First-principles data

Compound  Space group  System  Method  Calculated smallest direct gap [eV]
In3Ga2P2Sb3  R3m, no. 160  (11-20) slab, 6.5 Å thick  DFT (r2SCAN)  0.663
Y2ScAlO6  R-3  (11-20) surface, 10.9 Å film  HSE03  5.015
K5AuCl4  C2/m  (110) surface, 12.6 Å film  hybrid DFT (HSE06)  3.982
AcHO2  P21/m, no. 11  (100) slab, 17.3 Å thick  DFT (PBEsol)  3.243